Computed values

compound; symmetry; functional; bulk modulus K [GPa]
La(CN2)F; Cmcm; r2SCAN; 105
RbAsF6; R-3; r2SCAN+rVV10; 24
Cu3Au-type VIr₃; -; r2SCAN; 349
CaLu₂Te₄; P2/m; r2SCAN; 36
Pd₅S₂; C2/c; r2SCAN+rVV10; 146
Ba₅Bi₃O; I4/mcm; r2SCAN; 27
Hf₃ZrO; R3; r2SCAN; 142
HoNi₅Zn₇; Imm2; r2SCAN; 134
V6Mo5Ir; Immm; r2SCAN; 250
MgMoN2; P63/mmc; PBEsol; 261
Na₃BiO₄; P2/c; r2SCAN+rVV10; 72
Ti16C5N3; Cm; r2SCAN; 166
HgCd₃Te₄; P-4m2; r2SCAN+rVV10; 43
Zr3Ru3Ge2B; P-62m; r2SCAN; 197
KGeSb; P6₃mc; r2SCAN; 29
layered perovskite Li₂SrTa₂O₇; I4/mmm; r2SCAN; 121
Sr₃CrN₃; P6₃/m; r2SCAN; 53
La4Bi3; I-43d; r2SCAN; 51
BaBi₂; P2₁/m; r2SCAN+rVV10; 32
HgTi₃N₂; P6₃/mmc; PBEsol; 188
NaLuO2; R-3m; r2SCAN+rVV10; 102
KCuTe₂; P2₁/c; r2SCAN+rVV10; 23
CaMgF₄; C2/c; r2SCAN; 85
Cs2AgBiCl6 double perovskite; Fm-3m; r2SCAN+rVV10; 32
Cu₂ZrCl₆; P1; r2SCAN+D4; 19
double perovskite Sm₂NiMnO₆; -; r2SCAN; 189
BaCoSi₂; Pmmn; r2SCAN; 77
Ga₂VO₄; Imma; r2SCAN+rVV10; 203
HgCdS₂; P3m1; r2SCAN+rVV10; 62
HoTeI; Pmmn; r2SCAN+D4; 19
orthorhombic lead bismuth niobate; -; r2SCAN; 66
Th3AsN3; R3m; r2SCAN; 130